clean W(110) surface, C atom (bonded to 2 H, C and Ru, and to W of the surface) of intact adsorbed RuCpEt(CO)2, coverage 0.88 × 10¹⁴ cm⁻² by r2SCAN ΔSCF on r2SCAN+rVV10 geometries (remark: its lab check passed, but had no case like this) -> C 1s binding energy (referenced to the Fermi level, calibrated to one measured line) 283.99 eV